Computed values

Task: estimate the PBE0-D3(BJ)/SMD//B3LYP-D4 result for the aqueous cleavage of the Si-N bond of Si(NH2)3-NH2 (a cluster model of silicon nitride) by OH⁻ (6 further explicit waters, etchant at 1 mol/L, associative path) (remark: this method missed its lab check; the change with temperature is unreliable; ωB97M-V's Si-N barriers are far below those from measured etch rates).
Answer: log10 of the reaction rate per bond in 1/s from the Eyring equation at 80 °C with 1 M etchant 3.8

Task: estimate the ωB97M-V/C-PCM//B3LYP-D4 result for the aqueous cleavage of the Si-O bond of Si(OH)F2-OSiH3 (a cluster model of SiO2) by OH⁻ (6 further explicit waters, etchant at 1 mol/L, associative path) (remark: this method missed its lab check; the change with temperature is unreliable).
Answer: log10 of the reaction rate per bond in 1/s from the Eyring equation at 80 °C with 1 M etchant 3.8

Task: estimate the PBE0-D3(BJ)/SMD//B3LYP-D4 result for the aqueous cleavage of the Si-O bond of Si(OSiH3)2(O⁻)-OSiH3 (a cluster model of SiO2 in an alkali) by OH⁻ (associative pathway, 3 additional explicit waters, etchant concentration 1 mol/L) (remark: this method missed its lab check; the change with temperature is unreliable; continuum solvation is poor at so high a charge).
Answer: log10 of the reaction rate per bond in 1/s from the Eyring equation at 80 °C with 1 M etchant -0.9

Q: What does ωB97M-V/C-PCM//B3LYP-D4 give for the aqueous cleavage of the Si-Ge bond of Si(OH)2F-GeH3 (a cluster model of SiGe) by OH⁻ (3 further explicit waters, etchant at 1 mol/L, associative path) (remark: this method missed its lab check; the change with temperature is unreliable; ωB97M-V's barriers for Ge and SiGe are far above those from measured etch rates)?
A: The log10 of the reaction rate per bond in 1/s from the Eyring equation at 80 °C with 1 M etchant is 6.4.

Task: estimate the ωB97M-V/C-PCM//B3LYP-D4 result for the aqueous cleavage of the Ti-O bond of Ti(OSiH3)2(OH)-OSiH3 (a cluster model of a silicate of Ti) by HF2⁻ (3 further explicit waters, etchant at 1 mol/L, a path on which the metal first binds the new group) (remark: this method missed its lab check; the change with temperature is unreliable; rough, as its top isn't a saddle; the metal has fewer neighbors than in many solids, so may react far more easily than its film; the metal may hold too few waters; ωB97M-V's barriers on metals are below measured ones; forms with a further bridge, which can be much lower, were left out).
Answer: log10 of the reaction rate per bond in 1/s from the Eyring equation at 80 °C with 1 M etchant 5.8